{"formula": "ordered Sc0.25Ga0.5Al0.25N", "sg": "P2/m, #10", "xc": "PBEsol", "remark": "doubtful", "mh* (harmonic average over directions) [m_e]": 0.593}
{"formula": "ordered Rb0.5K0.5LiSe", "sg": "P4mm, #99", "xc": "GAM", "remark": "doubtful", "mh* (harmonic average over directions) [m_e]": 1.078}
{"formula": "ZnHfO3", "sg": "R3c, #161", "xc": "vdW-DF-C09", "mh* (harmonic average over directions) [m_e]": 2.437}
{"formula": "BaMgTe2", "sg": "R-3m, #166", "xc": "PBEsol", "mh* (harmonic average over directions) [m_e]": 0.283, "Hill-averaged shear modulus GH [GPa]": 18.16, "Young's modulus (Voigt–Reuss–Hill average) [GPa]": 47.27, "c11 [GPa]": 58.93, "c12 [GPa]": 28.66}
{"formula": "AlAsO4", "sg": "Cmmm, #65", "xc": "PBEsol", "mh* (harmonic average over directions) [m_e]": 1.252, "Hill-averaged shear modulus GH [GPa]": 141.7, "Young's modulus (Voigt–Reuss–Hill average) [GPa]": 350.1, "energy per atom referenced to the I-4 structure [meV atom⁻¹]": -62.07, "Poisson's ratio (Voigt–Reuss–Hill average)": 0.236, "polycrystalline longitudinal sound velocity [km s⁻¹]": 9.044}
{"formula": "CsNa2As", "sg": "Fm-3m, #225", "xc": "WC", "mh* (harmonic average over directions) [m_e]": 0.182}
{"formula": "Sb2ScAlO6", "sg": "R3m, #160", "xc": "HLE17", "mh* (harmonic average over directions) [m_e]": 1.826}
{"formula": "ordered CaZn1.5Cd0.5Se2Te", "sg": "P1, #1", "xc": "MS-B86bl", "mh* (harmonic average over directions) [m_e]": 0.336}
{"formula": "InSiP", "sg": "R3m, #160", "xc": "TM", "mh* (harmonic average over directions) [m_e]": 0.235}
{"formula": "GaGe2P", "sg": "I-42d, #122", "xc": "r2SCAN", "mh* (harmonic average over directions) [m_e]": 0.118}
{"formula": "KSnP", "sg": "P3m1, #156", "xc": "PBEsol", "mh* (harmonic average over directions) [m_e]": 0.413, "Hill-averaged shear modulus GH [GPa]": 17.71, "Young's modulus (Voigt–Reuss–Hill average) [GPa]": 44.60, "c11 [GPa]": 70.53, "c12 [GPa]": 18.79}
{"formula": "Ag2PbCl4", "sg": "C2/m, #12", "xc": "r2SCAN", "mh* (harmonic average over directions) [m_e]": 1.477}
{"formula": "BaSrOsH6", "sg": "F-43m, #216", "xc": "HISS", "mh* (harmonic average over directions) [m_e]": 3.855, "Hill-averaged shear modulus GH [GPa]": 27.61, "Young's modulus (Voigt–Reuss–Hill average) [GPa]": 70.34, "maximum zone-centre phonon frequency ω_max of the modelled cell [cm^-1]": 1903, "energy of mixing ΔE_mix (reference states: Ba2OsH6 and Sr2OsH6, both in space group Fm-3m) [meV atom⁻¹]": 14.30, "Poisson's ratio (Voigt–Reuss–Hill average)": 0.274}
{"formula": "LiMgTlO3", "sg": "Imm2", "xc": "r2SCAN+rVV10", "mh* (harmonic average over directions) [m_e]": 1.861}
{"formula": "CaCdO2", "sg": "R-3m, #166", "xc": "LDA", "mh* (harmonic average over directions) [m_e]": 0.742}
{"formula": "Ca3SiF2", "sg": "Cmcm, #63", "xc": "LDA", "mh* (harmonic average over directions) [m_e]": 0.461}
{"formula": "CsMg4As3", "sg": "P4/mmm, #123", "xc": "PBEsol+D3(BJ)", "mh* (harmonic average over directions) [m_e]": 0.405, "Hill-averaged shear modulus GH [GPa]": 24.48, "Young's modulus (Voigt–Reuss–Hill average) [GPa]": 58.99, "c11 [GPa]": 86.48, "c12 [GPa]": 17.55}
{"formula": "MgAs2", "sg": "I4122, #98", "xc": "TASK", "mh* (harmonic average over directions) [m_e]": 0.423}
{"formula": "ordered Sn0.25Ge0.75Se0.25S0.5Te0.25", "sg": "Pm, #6", "xc": "MVS", "mh* (harmonic average over directions) [m_e]": 0.695}
{"formula": "MgCdZnO3", "sg": "P63mc", "xc": "r2SCAN+rVV10", "mh* (harmonic average over directions) [m_e]": 0.921}
{"formula": "Cs6OTeS", "sg": "P3m1", "xc": "PBEsol", "remark": "doubtful", "mh* (harmonic average over directions) [m_e]": 1.236}
{"formula": "ordered HgSn0.5Si0.5P2", "sg": "I-4, #82", "xc": "r2SCAN", "mh* (harmonic average over directions) [m_e]": 0.185}
{"formula": "MgCa4O5", "sg": "I4/m, #87", "xc": "LDA", "mh* (harmonic average over directions) [m_e]": 0.821}
{"formula": "Cd2ZnF6", "sg": "P-3m1, #164", "xc": "r2SCAN", "remark": "doubtful", "mh* (harmonic average over directions) [m_e]": 2.279}